[r²SCAN+D3(BJ)] Sb2S2Se (#166): G_VRH = 22.40 GPa, Young's modulus (Voigt–Reuss–Hill average) = 55.80 GPa, elastic constant C11 = 95.51 GPa, elastic constant C12 = 31.43 GPa, elastic constant C13 = 18.72 GPa
[PET-MAD-S 1.6 (machine-learned potential)] LaCdPS (#166): G_VRH = 24.27 GPa, Young's modulus (Voigt–Reuss–Hill average) = 63.95 GPa, elastic constant C11 = 94.21 GPa, elastic constant C12 = 49.92 GPa, elastic constant C13 = 39.46 GPa, elastic constant C33 = 83.32 GPa